Calculated properties

Q: What does DD-r2SCANH give for α-CF4 in C2/c (at 3 GPa)?
A: The calculated lowest direct bandgap is 17.46 eV.

Q: What does HSE06+D3(BJ) give for HfPtSnTe6 in P3m1, no. 156 (pressurized to 4.5 GPa)?
A: The calculated band gap is 0.00 eV.

Task: estimate the HSE06+D3(BJ) result for AsSe in F-43m (at 4.5 GPa).
Answer: calculated band gap 0.00 eV
When AsSe (amorphous) at ambient pressure is measured, the optical gap is 1.55 eV (298 K, glass; edge at 15% transmission, 0.178 cm thick (absorption about 8 cm-1), optical transmission).

Task: estimate the PBEsol result for AlCr2O6Y in R3, no. 146 (ordering with R3 symmetry, 100% of pairs unlike).
Answer: atomic volume 10.2 Å^3/atom

Q: What does PBEsol give for ordered CaCuCrTe0.5S2.5 in Pm, no. 6?
A: The atomic volume is 18.5 Å^3/atom.

Q: What does HSE06 give for Co4PtW in F-43m, no. 216 (remark: doubtful)?
A: The atomic volume is 12.9 Å^3/atom.

Task: estimate the CAM-B3LYP result for Pb3S4Se2Sn3 in P3m1, no. 156 (remark: doubtful: it relaxed to a cell whose proportions differ from the given one's by over 8%).
Answer: atomic volume 29.2 Å^3/atom

Task: estimate the SG4 result for AgAuIn5Pd5 in Cm, no. 8.
Answer: mean density of states in a window of roughly ±0.4 eV centred on EF 0.361 states/eV per atom

Task: estimate the OFR2 result for AuOSY in Cmme, no. 67 (ε_biax = +2% in the (001) plane, all other strains zero).
Answer: direction-averaged hole mass mh (harmonic mean) 0.361 m₀, strain energy Es 9.204 meV per atom and ⟨σ∥⟩ (tension positive) 4.284 GPa

Task: estimate the PBEsol result for FeISe2 in C2/m, no. 12.
Answer: heat of formation -0.20 eV atom⁻¹

Q: What does HSE06 give for AgHgO2PS2 in C2, no. 5?
A: The mass per unit volume is 5.008 g cm⁻³, the nearest-neighbor distance averaged over all atoms is 1.925 Å, the cell length a is 7.593 Å, the lattice constant b is 8.834 Å, the lattice parameter c is 5.505 Å and the cell angle beta (conventional cell) is 128.5 °.

Task: estimate the B3PW91 result for BiO3Sc in Cc, no. 9.
Answer: calculated lowest direct bandgap 4.313 eV